1. yttrium niobate (space group Cmmm, orthorhombic), at 3 GPa: HSE06@PBE calculated band gap 4.33 eV; vs experimental value: YNbO4 (C2/c) at ambient pressure: optical gap 4.3 eV (luminescence excitation spectrum)
2. YScInN₃ (space group P3m1, trigonal), (0001) plane strained biaxially by +3%, remaining dimensions unchanged: GGA-PBE static k value 88.3
3. PrMnCu₁₀ (space group Cmmm, orthorhombic): GGA-PBE lattice parameter along the a axis 11.67 Å, b 11.75 Å, c-axis length 4.966 Å
4. HfZrO4 (space group Pmmn): DFT-LDA calculated band gap 4.15 eV